Computed values

Crystal	Symmetry	System	Theory	Remark	Result
the reaction RuCl4* → RuCl3* + Cl* on Ru(0001)	-	-	r2SCAN+rVV10//rev-vdW-DF2	this method puts whole depositions too far uphill; may be bound too weakly, as this method favours another spin	reaction energy with each species adsorbed separately 0.03 eV
gas-phase dissociation MoCp2Cl⁻ → MoCp2⁻ + Cl	-	-	ωB97M-V//ωB97X-D3(BJ)	not checked against measurements	energy of dissociation at 0 K 4.08 eV
amorphous Si3N4 with 4.3 NH2 and 4.3 NH per nm²	-	Mo(CO)6 adsorbed on a full inhibitor layer of butanal (bound by butanal → C4H8O*; 0.9 per nm²), 1.16 nm² cell, gas at 10 Pa	transition-state theory on HSE06-D3(BJ)//r2SCAN+rVV10	not checked against measurements; one patch of a glass that a learned potential made; the slab has a lower form; with estimated vibrations	log10 θeq of the intact molecule at 250 °C, neglecting reactions -6.7
wurtzite gallium nitride	No. 186	Li_{Ga} defect, N↑ − N↓ equivalent to 3 μB at q = +1 and 2 μB at q = 0	DFT-r2SCAN	the same atoms are lower as another defect; the spin is unsure; the carrier changes its orbital on the way; one charge would lose its carrier to a band; such barriers missed their lab check, and real ones can be far lower	classical hole trapping barrier from configuration-coordinate potential energy curves, defect charge 0 before capture 0.12 eV
an O vacancy near the interface of amorphous HfO2 on amorphous In3GaZn2O8	-	2.8 Å into the amorphous In3GaZn2O8 from interface 2, total charge +1, reaction: H in the O vacancy → the vacancy + H on a nearby anion	DFT-HSE06	one path at one site in one model; the reactants have a lower arrangement; not checked against measurements	activation barrier in the forward direction 1.15 eV
F-43m InP host with beryllium incorporated at 3.12% of the indium lattice positions (6.1×10²⁰ cm⁻³)	-	ordered doping with neutral centers, lattice parameters constrained to undoped r2SCAN+rVV10 values, excluding spin-orbit coupling	HSE06 on r2SCAN geometries	not checked against measurements	valence band maximum relative to the Fermi level 0.178 eV; EC − EF 1.561 eV
gas-phase dissociative electron attachment e⁻ + ZnMeI → ZnI + CH3⁻	-	-	PBE0-D3(BJ)//ωB97X-D3(BJ)	not checked against measurements	thermodynamic threshold energy at 0 K 3.03 eV
NiAl	Pm-3m	free-standing 0.72 nm thick (100) film, 5 atomic layers, both faces Al-terminated, 300 K, current along [011]	DFT-r2SCAN	not checked against measurements; a slightly lower magnetic state may exist	width-normalised ballistic conductance for a chemical potential shift of -0.2 eV 9.12 G₀/nm; width-normalised ballistic conductance for a chemical potential shift of -0.1 eV 9.88 G₀/nm; width-normalised ballistic conductance for a chemical potential shift of +0.1 eV 12.2 G₀/nm; width-normalised ballistic conductance for a chemical potential shift of +0.2 eV 12.4 G₀/nm